Ge5Sb2Te5 (space group P3m1) / r²SCAN / formation enthalpy: -0.02 eV/atom
CoGe (space group P-62m) / r²SCAN / formation enthalpy: -0.07 eV/atom
VBeLiO4 (space group I-4) / r²SCAN / formation enthalpy: -2.65 eV/atom
Cu17O18 (space group P-1) / r²SCAN+U+rVV10 / formation enthalpy: -0.76 eV/atom
CsNbTeO6 (space group P312) / HSE06 / formation enthalpy: -1.85 eV/atom
ZnIrBa (space group P63/mmc) / r²SCAN / formation enthalpy: -0.25 eV/atom
NiFeTa2Ge2 (space group I-42d) / r²SCAN / formation enthalpy: -0.37 eV/atom
Al2NiO (space group P-4m2) / r²SCAN / formation enthalpy: -1.46 eV/atom
BiSbO6H2 (space group P1) / r²SCAN+D4 / formation enthalpy: -1.08 eV/atom
MnRh4Ga3 (space group Fd-3m) / r²SCAN / formation enthalpy: -0.74 eV/atom
Zn8Li7N8 (space group F-43m) / r²SCAN / formation enthalpy: -0.32 eV/atom
Cu16Zn8ThGe7S32 (space group Cm) / B3LYP / formation enthalpy: -0.65 eV/atom